Computed values

[ωB97X-D3(BJ)] transition state of the gas-phase protolysis Ir(acac)(CO)2 + HCOOH → Ir(HCOO)(CO)2 + Hacac, singlet path; Hacac: acetylacetone (enol), acac: acetylacetonate: Ir···O separation in the bond undergoing cleavage = 2.10 Å, bond order (Mayer) of the Ir–O bond undergoing cleavage = 0.38, H···O separation in the bond undergoing cleavage = 1.22 Å, bond order (Mayer) of the H–O bond undergoing cleavage = 0.49, forming Ir–O bond length = 2.12 Å, MBO(Ir···O) for the bond being formed = 0.35
[ωB97X-D3(BJ)] gas-phase protolysis Ir(acac)(cod) + CH3OH → Ir(CH3O)(cod) + Hacac, Hacac: acetylacetone (enol), acac: acetylacetonate, cod: 1,5-cyclooctadiene: r(Ir–O) for the bond formed in the first product = 1.93 Å, Ir–O Mayer bond order in the first product (new bond) = 0.77, Ir Hirshfeld charge (first product) = 0.30 e, new H–O bond length in the second product = 1.01 Å, Mayer bond order of the new H-O bond in the second product = 0.86
[ωB97X-D3(BJ)] intermediate of the gas-phase silylation Ir(acac)(CO)2 + SiH4 → Ir(SiH3)(CO)2 + Hacac, singlet, whose only reacting bonds are the old Ir-O and the new Ir-Si; Hacac: acetylacetone (enol), acac: acetylacetonate: iridium–oxygen distance for the bond that the reaction cleaves = 2.07 Å, Ir–O Mayer BO (bond cleaved in the reaction) = 0.74, hydrogen–silicon distance for the bond that the reaction cleaves = 2.66 Å, H–Si Mayer BO (bond cleaved in the reaction) = 0.07, Ir–Si separation for the bond created by the reaction = 2.36 Å, Mayer bond order of the Ir–Si bond formed in the reaction = 0.93
[ωB97X-D3(BJ)] gaseous IrOI⁺, doublet, cation of: iodooxoiridium (remark: a ground state's spin is unsure): Ir–O distance = 1.646 Å, Ir–I distance = 2.410 Å, ∠I–Ir–O = 124 degrees
[ωB97X-D3(BJ)] gaseous Ir(OAc)2⁻, singlet, anion of: bis(acetato)iridium: distance from central Ir to ligand O = 2.130 Å, minimum O-Ir-O angle = 61 degrees, largest angle subtended at Ir by two O atoms = 180 degrees
[ωB97X-D3(BJ)] gaseous Ir(acac)(C4H6)⁺, doublet, cation of: (acetylacetonato)(butadiene)iridium: distance from central Ir to ligand O = 2.001 Å, min. Ir-C distance (centre to ligand) = 2.136 Å, longest Ir–C distance from the central atom to a ligand = 2.148 Å, C4H6-Ir-O angle = 135 degrees, O–Ir–O interatomic angle = 90 degrees
[ωB97X-D3(BJ)] gaseous Ir(acac)3, name: tris(acetylacetonato)iridium: distance from central Ir to ligand O = 2.014 Å, minimum O-Ir-O angle = 88 degrees, largest angle subtended at Ir by two O atoms = 176 degrees
[ωB97X-D3(BJ)] transition state of the gas-phase protolysis Ir(acac)(CO)2 + H2O2 → Ir(OOH)(CO)2 + Hacac, singlet path; Hacac: acetylacetone (enol), acac: acetylacetonate: Ir···O separation in the bond undergoing cleavage = 2.04 Å, bond order (Mayer) of the Ir–O bond undergoing cleavage = 0.44, H···O separation in the bond undergoing cleavage = 1.10 Å, bond order (Mayer) of the H–O bond undergoing cleavage = 0.68, forming Ir–O bond length = 2.09 Å, MBO(Ir···O) for the bond being formed = 0.42